LAK on r2SCAN geometries predicts that α-Ga₂O₃ (R-3c) with Hf/(Hf+Ga) = 6.25% (2.6×10²¹ cm⁻³) (periodic array of neutral dopants, at the undoped r2SCAN lattice, no spin-orbit coupling) (remark: not checked against measurements) has a ratio of doped to pristine band group velocity at the Fermi level, with supercell folding corrected for of 0.91, an unfolded spectral weight at the Fermi level of 87 %, a contribution of hafnium orbitals to the band on the Fermi surface (FS) of 6.5 % and a Fermi-surface band character from the original atom on the dopant site, before substitution of 3.3 %.

ωB97X-D3(BJ) predicts that gaseous Pt(CO)2(NMe3)⁻ (doublet, in loosely held pieces, anion of: dicarbonyl(trimethylamine)platinum) has a net atomic charge of platinum in the Hirshfeld scheme of -0.22 e and a Hirshfeld spin population on the Pt atom of 0.15.